First-principles data

vacant O site near the boundary between non-crystalline Al2O3 and non-crystalline InGaZn4O7, 1.0 Å from interface 1 in a-InGaZn4O7, coordinated by 1 Al, 2 Ga and 1 Zn
functional: HSE
remark: one site in one model; one charge is only metastable; the glass itself may hold the carrier; not converged with the cell's size; a lower structure may be missing; this method missed its lab check
transition level above valence band of amorphous Al2O3 (+2/0): 2.37 eV
transition level below conduction band of amorphous Al2O3 (+2/0): 3.07 eV

wurtzite GaN with In on 16.7% of the cation sites, (0001) film at +1% biaxial strain, one quasi-random Ga40In8N48 cell
functional: r2SCAN+rVV10
remark: not checked against measurements
longitudinal sound speed along c at open circuit: 7.50 km/s

Pca21-phase HfO2 doped with 3.12% La and 3.12% Sc (cation-site basis) and containing 1.56% compensating O vacancies (O-site basis), zero external stress, single Hf30LaScO63 SQS cell, lowest-lying free (unconstrained) switching path found, 32-f.u. cell
functional: HSE06 on r2SCAN+rVV10 geometries
computed band gap (at the transition state): 5.05 eV

InGaZnO4 (amorphous), H atom (neighbours Ga at 1.63 Å (which has 3 O), Zn at 1.85 Å (3 O); nearest O at 2.71 and 2.78 Å) at an O vacancy holding one H (charge +1; as H on metal; the missing O was bonded to 2 Ga and 1 Zn; nearest metals Ga at 1.8 Å, Zn at 2.0 Å, Ga at 2.8 Å, Zn at 3.2 Å and In at 3.3 Å)
functional: LAK on r2SCAN geometries
remark: such values missed their lab check, which had only other elements; a learned potential made the glass
quadrupole coupling C_Q of ²H: 0.071 MHz
field-gradient asymmetry η: 0.21